CaPtSi (P2₁3, No. 198), (201) surface | r²SCAN | surface energy σ 1.3 J m-2
calcite-type GaBO₃ (R3̄c, No. 167), temperature: 300, grain: 20 | PBEsol | lattice thermal conductivity along the most conductive direction at 300 K from the Boltzmann transport equation with PBEsol 16.48 W/mK | average κL at 300 K without isotope scattering (PBEsol, phonon BTE) 16.31 W/mK | relative contribution of four-phonon processes to the scattering of heat-carrying modes at 300 K, from the Boltzmann transport equation with the PBEsol functional 3.3 % | thermal-conductivity-weighted median phonon mean free path Λ50 at 300 K (Boltzmann transport, PBEsol) 35.9 nm | κ_lat (a axis, 300 K, PBEsol BTE) 15.83 W/mK | b-axis lattice thermal conductivity κ_lat at 300 K (PBEsol, phonon BTE) 15.83 W/mK
W₇N (C2/m, No. 12), (001) surface | r²SCAN | surface energy σ 2.0 J m-2
AlTa₇N₈ (Fm3̄m, No. 225) | r²SCAN | solar absorption efficiency of a flat surface 18 % | visible light transmittance of a film 200 nm thick 0.00 % | plasmonic figure of merit −ε′/ε″ at 555 nm 1.87 | reflectance (555 nm) 81 % | ΔR between polarizations at 555 nm 0 points
BaPbHf₂S₆ (Pmn2₁, No. 31) | HSEsol | calculated min. direct gap 1.91 eV | calculated E_gap with SO coupling 1.70 eV | crystal density 6.40 g/cc | E_hull (compound itself excluded from the hull) 33 meV/atom
Li₃Hf₃Ta₂Co₅Ge₅ (C2, No. 5), temperature: 600, bands: hse06, doping: 21 | r2SCAN's bands fitted to HSE06's (with spin-orbit coupling) | HSE06+SOC band gap of the bands used (negative for band overlap) 1.64 eV
Mg₄NiO₅ (P6₃/mmc, No. 194), temperature: 300 | r2SCAN+U | relative weight of four-phonon processes in the scattering of heat-conducting phonons at 300 K (r2SCAN+U Boltzmann transport) 7.2 % | Λ50 (r2SCAN+U phonon BTE, 300 K) 15.5 nm | increase in κL for isotopically pure versus natural material at 300 K in r2SCAN+U 8.6 %
Y₂AsBr₂ (R3̄m, No. 166) | LDA | calculated bandgap energy 0.0 eV
CrGeRuO₆ (P4₂nm, No. 102) | r2SCAN+U | net magnetic moment μ 0.0 μB per atom
Ra₆IrPt₂ (C2/m, No. 12) | r²SCAN | net magnetic moment μ 0.0 μB per atom
SrGe₂O₅ (P1̄, No. 2) | r²SCAN | enthalpy of formation -2.3 eV atom⁻¹
zincblende TcN | r2SCAN+rVV10 | enthalpy of formation 0.0 eV atom⁻¹